| Crystal | Symmetry | observed | Functional | Remark | Theoretical energy gap [eV] |
|---|---|---|---|---|---|
| PtTeS | C2/m | - | r2SCAN+rVV10 | - | 0.0 |
| C10H14O2 | Cc | - | r2SCAN+rVV10 | - | 5.0 |
| LaNdOs2P2O2 | P4mm | - | hybrid DFT (HSE06) | 4f levels left out | 0.0 |
| Sc2VGaC | P4/mmm | - | DFT (r2SCAN) | - | 0.0 |
| HfZr2AuN | P4/mmm | - | DFT (r2SCAN) | - | 0.0 |
| Ca5ZnO6 | C2/m | - | hybrid DFT (HSE06) | - | 5.2 |
| AlAg2Sc3 | P4/mmm | - | DFT (r2SCAN) | - | 0.0 |
| UPaSbN2 | I4mm | - | DFT (r2SCAN) | - | 0.0 |
| UNa2B2O7 | C2/c | - | hybrid DFT (HSE06) | - | 4.1 |
| CuCaO2 | Cmmm | CuCaO2 (P4/mmm): band gap 1.5 eV | hybrid DFT (HSE06) | - | 2.9 |
| TiPbO4 | I41md | - | GW (G₀W₀@r2SCAN) | - | 2.3 |
| MgBa2Cl6 | P21/c | - | hybrid DFT (HSE06) | - | 7.0 |